| Formula | Space group | Functional | Result |
|---|---|---|---|
| orthorhombic YNiGe3 | Cmmm | r²SCAN | one-dimensional r.m.s. amplitude of vibration of yttrium atoms at 298 K 0.076 Å; one-dimensional r.m.s. amplitude of vibration of nickel atoms at 298 K 0.076 Å; one-dimensional r.m.s. amplitude of vibration of germanium atoms at 298 K 0.086 Å |
| sulvanite-type Cu3VTe4 | P-43m | r²SCAN+rVV10 | one-dimensional r.m.s. amplitude of vibration of copper atoms at 298 K 0.117 Å; one-dimensional r.m.s. amplitude of vibration of vanadium atoms at 298 K 0.090 Å; one-dimensional r.m.s. amplitude of vibration of tellurium atoms at 298 K 0.104 Å |
| ordered inverse spinel magnesium indium oxide | P4_122 | r²SCAN | one-dimensional r.m.s. amplitude of vibration of magnesium atoms at 298 K 0.074 Å; one-dimensional r.m.s. amplitude of vibration of indium atoms at 298 K 0.068 Å; one-dimensional r.m.s. amplitude of vibration of oxygen atoms at 298 K 0.076 Å |
| Ba2Sc2O5 | Pnma | r²SCAN | one-dimensional r.m.s. amplitude of vibration of barium atoms at 298 K 0.084 Å; one-dimensional r.m.s. amplitude of vibration of scandium atoms at 298 K 0.075 Å; one-dimensional r.m.s. amplitude of vibration of oxygen atoms at 298 K 0.094 Å |
| orthorhombic AuAlTe2 | Ibam | r²SCAN+rVV10 | one-dimensional r.m.s. amplitude of vibration of gold atoms at 298 K 0.181 Å; one-dimensional r.m.s. amplitude of vibration of aluminum atoms at 298 K 0.126 Å; one-dimensional r.m.s. amplitude of vibration of tellurium atoms at 298 K 0.125 Å |
| orthorhombic Li3RhH4 | Cmcm | r²SCAN | one-dimensional r.m.s. amplitude of vibration of lithium atoms at 298 K 0.143 Å; one-dimensional r.m.s. amplitude of vibration of rhodium atoms at 298 K 0.093 Å; one-dimensional r.m.s. amplitude of vibration of hydrogen atoms at 298 K 0.175 Å |
| tetragonal La2Mo2O7 | I4_1/a | r²SCAN+U | one-dimensional r.m.s. amplitude of vibration of lanthanum atoms at 298 K 0.079 Å; one-dimensional r.m.s. amplitude of vibration of molybdenum atoms at 298 K 0.056 Å; one-dimensional r.m.s. amplitude of vibration of oxygen atoms at 298 K 0.078 Å |
| cementite-type tricobalt carbide | - | r²SCAN | one-dimensional r.m.s. amplitude of vibration of cobalt atoms at 298 K 0.068 Å; one-dimensional r.m.s. amplitude of vibration of carbon atoms at 298 K 0.084 Å |
| orthorhombic (HNO3)(XeF2) | Pnma | r²SCAN+rVV10 | one-dimensional r.m.s. amplitude of vibration of xenon atoms at 298 K 0.160 Å; one-dimensional r.m.s. amplitude of vibration of nitrogen atoms at 298 K 0.165 Å; one-dimensional r.m.s. amplitude of vibration of hydrogen atoms at 298 K 0.213 Å; one-dimensional r.m.s. amplitude of vibration of oxygen atoms at 298 K 0.198 Å; one-dimensional r.m.s. amplitude of vibration of fluorine atoms at 298 K 0.191 Å |
| monoclinic calcium sulfite | P2_1/c | r²SCAN | one-dimensional r.m.s. amplitude of vibration of calcium atoms at 298 K 0.090 Å; one-dimensional r.m.s. amplitude of vibration of sulfur atoms at 298 K 0.079 Å; one-dimensional r.m.s. amplitude of vibration of oxygen atoms at 298 K 0.102 Å |
| monoclinic LaSiP3 | P2_1/c | r²SCAN | one-dimensional r.m.s. amplitude of vibration of lanthanum atoms at 298 K 0.088 Å; one-dimensional r.m.s. amplitude of vibration of silicon atoms at 298 K 0.085 Å; one-dimensional r.m.s. amplitude of vibration of phosphorus atoms at 298 K 0.091 Å |
| HI | C2/c | r²SCAN+rVV10 | one-dimensional r.m.s. amplitude of vibration of hydrogen atoms at 298 K 0.300 Å; one-dimensional r.m.s. amplitude of vibration of iodine atoms at 298 K 0.213 Å |
| orthorhombic Na2PbI4 | Cmmm | r²SCAN+rVV10 | one-dimensional r.m.s. amplitude of vibration of sodium atoms at 298 K 0.181 Å; one-dimensional r.m.s. amplitude of vibration of lead atoms at 298 K 0.154 Å; one-dimensional r.m.s. amplitude of vibration of iodine atoms at 298 K 0.156 Å |
| orthorhombic ordered BaSe0.8S0.2 | Immm | r²SCAN+rVV10 | one-dimensional r.m.s. amplitude of vibration of barium atoms at 298 K 0.104 Å; one-dimensional r.m.s. amplitude of vibration of selenium atoms at 298 K 0.107 Å; one-dimensional r.m.s. amplitude of vibration of sulfur atoms at 298 K 0.111 Å |
| tetragonal Li3AuO3 | P4_2/mnm | r²SCAN | one-dimensional r.m.s. amplitude of vibration of lithium atoms at 298 K 0.125 Å; one-dimensional r.m.s. amplitude of vibration of gold atoms at 298 K 0.077 Å; one-dimensional r.m.s. amplitude of vibration of oxygen atoms at 298 K 0.090 Å |
| monoclinic MnZrTe3 | P2_1/m | r²SCAN+rVV10 | one-dimensional r.m.s. amplitude of vibration of manganese atoms at 298 K 0.118 Å; one-dimensional r.m.s. amplitude of vibration of zirconium atoms at 298 K 0.083 Å; one-dimensional r.m.s. amplitude of vibration of tellurium atoms at 298 K 0.094 Å |
| tetragonal K2MgF4 | I4/mmm | r²SCAN | one-dimensional r.m.s. amplitude of vibration of potassium atoms at 298 K 0.114 Å; one-dimensional r.m.s. amplitude of vibration of magnesium atoms at 298 K 0.083 Å; one-dimensional r.m.s. amplitude of vibration of fluorine atoms at 298 K 0.114 Å |
| hexagonal LaAuSb | P6_3/mmc | r²SCAN+rVV10 | one-dimensional r.m.s. amplitude of vibration of lanthanum atoms at 298 K 0.084 Å; one-dimensional r.m.s. amplitude of vibration of gold atoms at 298 K 0.107 Å; one-dimensional r.m.s. amplitude of vibration of antimony atoms at 298 K 0.083 Å |
| CaFeTi(PO4)3 | R3c | r²SCAN+U | one-dimensional r.m.s. amplitude of vibration of calcium atoms at 298 K 0.102 Å; one-dimensional r.m.s. amplitude of vibration of iron atoms at 298 K 0.071 Å; one-dimensional r.m.s. amplitude of vibration of titanium atoms at 298 K 0.066 Å; one-dimensional r.m.s. amplitude of vibration of phosphorus atoms at 298 K 0.066 Å; one-dimensional r.m.s. amplitude of vibration of oxygen atoms at 298 K 0.106 Å |
| K2NiF4-type Rb2MgF4 | I4/mmm | r²SCAN | one-dimensional r.m.s. amplitude of vibration of rubidium atoms at 298 K 0.111 Å; one-dimensional r.m.s. amplitude of vibration of magnesium atoms at 298 K 0.088 Å; one-dimensional r.m.s. amplitude of vibration of fluorine atoms at 298 K 0.111 Å |
| AgAsSeO6 | P312 | r²SCAN | one-dimensional r.m.s. amplitude of vibration of silver atoms at 298 K 0.123 Å; one-dimensional r.m.s. amplitude of vibration of arsenic atoms at 298 K 0.076 Å; one-dimensional r.m.s. amplitude of vibration of selenium atoms at 298 K 0.074 Å; one-dimensional r.m.s. amplitude of vibration of oxygen atoms at 298 K 0.088 Å |
| NaZn13-type BaCu13 | - | r²SCAN | one-dimensional r.m.s. amplitude of vibration of barium atoms at 298 K 0.085 Å; one-dimensional r.m.s. amplitude of vibration of copper atoms at 298 K 0.086 Å |
| Ca2V2O7 | P-1 | r²SCAN | one-dimensional r.m.s. amplitude of vibration of calcium atoms at 298 K 0.096 Å; one-dimensional r.m.s. amplitude of vibration of vanadium atoms at 298 K 0.075 Å; one-dimensional r.m.s. amplitude of vibration of oxygen atoms at 298 K 0.102 Å |
| tetragonal YFe4Al8 | I4/mmm | r²SCAN | one-dimensional r.m.s. amplitude of vibration of yttrium atoms at 298 K 0.069 Å; one-dimensional r.m.s. amplitude of vibration of iron atoms at 298 K 0.064 Å; one-dimensional r.m.s. amplitude of vibration of aluminum atoms at 298 K 0.075 Å |